First-principles data

AgCsH₂I₄ in I422, on the lattice of CsKH2I4
functional: TPSSh
computed lowest direct bandgap: 1.724 eV

BeAg2GeS4 in I-4
functional: r²SCAN
frequency of the lowest Γ-point optical mode (negative values denote imaginary frequencies): 36.83 cm^-1
average high-frequency dielectric constant: 6.451
static refractive index n(0) averaged over directions: 2.540

TaPd5 in C2/m
functional: MACE-MPA-0 (machine-learned potential)
frequency of the lowest Γ-point optical mode (negative values denote imaginary frequencies): 93.93 cm^-1

VAg₃Te₄ in P-43m
functional: rev-vdW-DF2
remark: without LO-TO splitting
top zone-centre optical mode: 240 cm^-1

Al₃PAsSb in P3m1, +2.4% biaxial strain in the (11-20) plane
functional: PBEsol
V/N: 24.9 A^3/atom

IrNiSn4 in P4/mmm
functional: PBEsol
bulk modulus K: 111 GPa

orthorhombic BaSi₂ in Pnma
functional: r2SCAN+D3(BJ)
remark: doubtful: it includes the strain energy of another functional's geometry
enthalpy of formation: -0.46 eV per atom
measured: formation enthalpy -36.6 kcal/mol (298 K)

Nb₆TiZr₂ in Fmmm
functional: PET-MAD-S 1.6 (machine-learned potential)
remark: without LO-TO splitting
top zone-centre optical mode: 175 cm^-1